compound; space group; theory; remark; result
CsLiOsO4; I-4; SCAN+rVV10; doubtful; directionally averaged hole effective mass (harmonic mean) 8.063 m_0
BaMg2SeS2; Immm; TASK; -; directionally averaged hole effective mass (harmonic mean) 0.548 m_0
LiNbF6 (lithium hexafluoroniobate); Fm-3m, No. 225; DFT (PBEsol); doubtful; directionally averaged hole effective mass (harmonic mean) 3.729 m_0
In2TeSSe; Cc; DFT (PBEsol); -; "directionally averaged hole effective mass (harmonic mean) 0.426 m_0; Voigt–Reuss–Hill shear modulus 8.77 GPa; modulus of elasticity (Hill average) 22.05 GPa; polycrystalline Poisson's ratio ν (Hill average) 0.257; speed of sound (longitudinal, polycrystalline) 2.431 km/s"